{"formula": "clean ruthenium (0001) surface", "case": "reaction Hf(NMe2)4 → Hf(NMe2)3* + NMe2* (Hf(NMe2)4 = tetrakis(dimethylamido)hafnium) at a full inhibitor layer of p-toluidine (bound by toluidine → C7H8N* + ½ H2; 1.9 per nm²), 1.57 nm² cell", "xc": "r2SCAN+rVV10", "remark": "not checked against measurements; from a constrained structure, not a true saddle; the inhibitors move aside, over an unknown barrier", "ETS relative to the separated reactants [eV]": 1.07, "ΔE‡ (from the adsorbed state) [eV]": 1.94, "shift of the transition-state energy by the inhibitor, inhibited less uninhibited surface, each at its best site [eV]": 4.26}
{"formula": "amorphous HfO2 with 6.7 OH per nm²", "case": "reaction O-H* + Hf(NEtMe)4 → O-Hf(NEtMe)3* + HNEtMe (Hf(NEtMe)4 = tetrakis(ethylmethylamido)hafnium) at a full inhibitor layer of ethanol (bound by EtOH + OH* → C2H5O* + H2O; 5.9 per nm²), less one molecule per cell,, 1.19 nm² cell", "xc": "r2SCAN+rVV10", "remark": "not checked against measurements; one patch of a glass that a learned potential made", "ETS relative to the separated reactants [eV]": 1.22, "shift of the transition-state energy by the inhibitor, inhibited less uninhibited surface, each at its best site [eV]": 3.38, "ΔE, separated reactants → adsorbed products [eV]": 0.29, "reaction energy from the separated reactants to the separated products [eV]": 0.26}
{"formula": "bare TiN(100) surface", "case": "reaction Mo(CO)6 → Mo(CO)5* + CO* at a full inhibitor layer of hexanethiol (bound by HexSH → C6H13S* + ½ H2; 5.6 per nm²), 1.78 nm² cell", "xc": "r2SCAN+rVV10", "remark": "not checked against measurements; from a constrained structure, not a true saddle; its electronic state is in doubt", "ETS relative to the separated reactants [eV]": 8.16, "ΔE‡ (from the adsorbed state) [eV]": 8.47, "shift of the transition-state energy by the inhibitor, inhibited less uninhibited surface, each at its best site [eV]": 9.24}
{"formula": "clean copper (111) surface", "case": "reaction [C6H6N]* + Ta(NMe2)5 → NMe2* + [C6H6N]Ta(NMe2)4 (Ta(NMe2)5 = pentakis(dimethylamido)tantalum) at a full inhibitor layer of aniline (bound by aniline → C6H6N* + ½ H2; 5.4 per nm²), less one molecule per cell,, 1.48 nm² cell", "xc": "optB88-vdW//r2SCAN+rVV10", "remark": "not checked against measurements; a surface atom is drawn up, over an unknown barrier; an inhibitor lifts off the surface, over an unknown barrier; from a constrained structure, not a true saddle; the products lie above the transition state", "ETS relative to the separated reactants [eV]": 0.89}
{"formula": "methyl-terminated amorphous SiO2 with residual OH (2.8 Si-CH3 and 1.4 OH per nm²), a model of SiOCH", "case": "reaction O-H* + Mn(iPr-amd)2 → O-Mn(iPr-amd)* + HiPr-amd (Mn(iPr-amd)2 = bis(N,N'-diisopropylacetamidinato)manganese) at a full inhibitor layer of (dimethylamino)trimethylsilane (bound by SiMe3(NMe2) + H* → SiC3H9* + C2H7N; 0.7 per nm²), 1.45 nm² cell", "xc": "rev-vdW-DF2//r2SCAN+rVV10", "remark": "not checked against measurements; from a constrained structure, not a true saddle; one patch of a glass that a learned potential made; the slab may have a lower form", "ETS relative to the separated reactants [eV]": -0.52, "ΔE‡ (from the adsorbed state) [eV]": 0.39}
{"formula": "clean tungsten (110) surface", "case": "reaction [C6H6N]* + Hf(MeCp)2Me2 → Me* + [C6H6N]Hf(MeCp)2Me* (Hf(MeCp)2Me2 = dimethylbis(methylcyclopentadienyl)hafnium) at a full inhibitor layer of aniline (bound by aniline → C6H6N* + ½ H2; 2.7 per nm²), 1.48 nm² cell", "xc": "optB88-vdW//r2SCAN+rVV10", "remark": "not checked against measurements", "ETS relative to the separated reactants [eV]": 0.25, "ΔE‡ (from the adsorbed state) [eV]": 1.28, "ΔE, separated reactants → adsorbed products [eV]": -1.02}